Ag2Ni4MoTi [#115]
functional: SevenNet-0 (machine-learned potential)
remark: without LO-TO splitting
highest zone-center phonon frequency: 231 cm⁻¹

ordered Ca0.2Sr0.8O [#12]
functional: GGA-PBEsol
computed band gap: 3.2 eV